First-principles data

## half-Heusler ScPdSb (space group F-43m), (110) surface, 11.1 Å film
hybrid DFT (HSE06) results
E_vac − E_CBM: 3.70 eV

## cadmium iodide, two-dimensional crystal, under +1% of biaxial strain in its plane
hybrid DFT (HSE06) results
E_vac − E_CBM: 3.45 eV

## SnO2, (110) film, about 7 Å thick, with Hf for the outermost Sn
HSEsol results
E_vac − E_CBM: 4.17 eV

## baddeleyite (zirconia), (010) facet, 5.2 Å film
DFT (LDA) results
E_vac − E_CBM: 1.92 eV
experiment: ZrO2 (phase not stated): electron affinity = 2.07 eV

## trigonal ordered CdSe0.5Te0.5 (space group P3m1), (11-20) facet, 6.7 Å film
DFT (LDA) results
E_vac − E_CBM: 4.20 eV

## CaMgSi (space group Pnma), (010) surface, 8.8 Å film
DFT-PBEsol results
E_vac − E_CBM: 3.04 eV

## monoclinic aluminum chloride (space group C2/m), two-dimensional crystal, 2 layers
optB88-vdW results
E_vac − E_CBM: 2.85 eV

## trigonal ordered ZnS0.75Se0.25 (space group P3m1), (11-20) facet, 9.5 Å film
PBE+D3 results
E_vac − E_CBM: 3.39 eV

## SiSn (space group F-43m), (110) surface, 8.6 Å film, hydrogen-capped
HSE06@PBE results
E_vac − E_CBM: 3.17 eV

## hexagonal ordered InSe0.5S0.5 (space group P63mc), two-dimensional crystal, 2 layers
r2SCAN+D3(BJ) results
remark: doubtful
E_vac − E_CBM: 4.65 eV

## HfZrO4 (space group P21), (100) surface, 10.1 Å film
DFT-PBEsol results
E_vac − E_CBM: 3.72 eV

## tetragonal Mg3F2Br4 (space group I4/mmm), (100) facet, 7.7 Å film
DFT-PBEsol results
E_vac − E_CBM: 3.45 eV